CdPb₃Se₄ [I4/mmm] was studied in M06-SX, where its calculated band gap Eg equals 0.67 eV. Within LDA, SbOCl₃ [C2/m] is found to have a calculated band gap Eg of 1.17 eV. W₃Ta [Immm] was studied in GGA-PBEsol, where its calculated band gap Eg equals 0.00 eV. Within WC, GaCoO₃ [P6₃/mmc] is found to have a calculated band gap Eg of 0.84 eV. Within HSE, CuTaSi [P6₃/mmc] (on the lattice of HfCuSi) is found to have a calculated band gap Eg of 0.00 eV. SnMg₂GeO₆ [C2/m] was studied in HSE, where its calculated band gap Eg equals 4.26 eV. Within SCAN+rVV10, SnCu₂AgSe₄ [I4̄2m] is found to have a calculated band gap Eg of 0.00 eV. Within HSE, niobium diphosphide [P6/mmm] is found to have a calculated band gap Eg of 0.00 eV. Within r²SCAN-L, BiAu [P6₃/mmc] is found to have a calculated band gap Eg of 0.00 eV. Within HSE12, CoCuNb [P6₃/mmc] is found to have a calculated band gap Eg of 0.00 eV. Within GGA-PBEsol, AuAg₃C₄N₄S₄ [P1] is found to have a calculated band gap Eg of 2.17 eV. Within HISS, AgAuCu3In [P-3m1] (P-3m1 order with 100% unlike pairs) is found to have a calculated band gap Eg of 0.00 eV. Within revPBE0, Pt₂Zr₃S₇Se₃ [P3m1] is found to have a calculated band gap Eg of 1.30 eV. Within LDA, Si₂CGe [Cmm2] (+2% uniaxial strain along [001]) is found to have a calculated band gap Eg of 0.00 eV. ReNb₂ZrS₈ [P3m1] (+2.25% shear strain between [1-100] and [11-20]) was studied in r²SCAN+D3(BJ), where its calculated band gap Eg equals 0.00 eV. Cr₂NiS₄ [Fd3̄m] was studied in GGA-PBEsol (remark: doubtful), where its calculated band gap Eg equals 0.00 eV. YAuOS [Cmme] was studied in evGW0@PBEsol, where its calculated band gap Eg equals 0.66 eV. Within HSE, Ti₂ZrAl₄O₁₂ [R3̄] (+1.5% uniaxial strain along [11-20]) is found to have a calculated band gap Eg of 4.71 eV. Br [I4/m] was studied in B1WC, where its calculated band gap Eg equals 2.74 eV. tetrapalladium sulfide [P4̄2₁c] was studied in mBEEF, where its calculated band gap Eg equals 0.00 eV. Ga₃B₃As₄Sb₂ [P3m1] was studied in HSE, where its calculated band gap Eg equals 0.62 eV. Within HSE06+D3(BJ), C₁₀H₁₀Cl₄N₂Pt [C2/m] (at 3 GPa) is found to have a calculated band gap Eg of 2.14 eV. NiW₃NbSi₇ [Pmm2] was studied in r²SCAN, where its calculated band gap Eg equals 0.00 eV. La₄Ca₄Sb₃As [Amm2] was studied in r²SCAN, where its calculated band gap Eg equals 0.00 eV. Within HSE, Ag₂SiTe₃ [Cc] is found to have a calculated band gap Eg of 1.05 eV. Within vdW-DF-cx, Fe₂RuSr₃O₉ [P4/mmm] is found to have a calculated band gap Eg of 0.00 eV. Within PBEsol+DMFT, CuPdLa₂O₆ [R3̄] (+3% biaxial strain in the (0001) plane) is found to have a calculated band gap Eg of 1.04 eV. Ru2Mn [P-3m1] was studied in PBEsol+SOC (remark: not the ground state), where its calculated band gap Eg equals 0.00 eV. Within HSE12, AlNi₇ [I4/mmm] (remark: doubtful: the cell isn't fully relaxed) is found to have a calculated band gap Eg of 0.00 eV. Within HISS, Zn₆IrCdBa [P3m1] is found to have a calculated band gap Eg of 0.00 eV. Within SCAN+rVV10, Ru₃Si [Fm3̄m] is found to have a calculated band gap Eg of 0.00 eV. Heusler AlCu₂Ti was studied in HISS, where its calculated band gap Eg equals 0.00 eV.